DFT results

We ran PET-OMat-S (machine-learned potential) on a neutral Pt vacancy (site 4 of 4) in Pt8PdAl2 (P-1) (33-atom cell, from the pure elements) and found that its defect formation energy is 1.25 eV.